Computed values

With HSE06 hybrid DFT, we obtain for an N dangling bond (two Si back-bonds) carrying added H in the interface region of Si3N4 on polar GaN (4.6 Å inside the a-Si3N4 layer, measured from interface 2 with the N-face (000-1) of GaN) (remark: one site in one model; a lower structure may be missing; not checked against measurements) a binding energy (positive if bound) relative to a free H atom (Fermi level at mid-gap of GaN) of 4.47 eV and a binding energy (positive if bound) relative to a free H atom (Fermi level at the CBM of GaN) of 2.86 eV.